Computed values

## WMoS4 [P-3m1]
LDA results
remark: doubtful: it includes the strain energy of another functional's geometry
ΔH<sub>f</sub>: -1.05 eV/atom

## intermetallic Co<sub>2</sub>Ga [Cmmm]
PBEsol results
ΔH<sub>f</sub>: 0.00 eV/atom

## ordered CoGe<sub>0.5</sub>Si<sub>0.5</sub> [P2<sub>1</sub>]
PBEsol results
ΔH<sub>f</sub>: -0.50 eV/atom

## LuPb2TaO6 [R3]
LDA results
remark: doubtful: it includes the strain energy of another functional's geometry
ΔH<sub>f</sub>: -2.54 eV/atom